First-principles data

compound & system & functional & remark & mean reaction energy (from zero up to this coverage) [eV] \\
\hline
initially bare amorphous InGaZnO$_{4}$ surface at hydrogen coverage of 5.2 atoms nm⁻² & reaction H(g) → H(surface), 1.16 nm² cell & r²SCAN+rVV10 & not checked against measurements; a rebuilt layer, which a real surface needn't reach; one patch of a glass that a learned potential made & -2.96 \\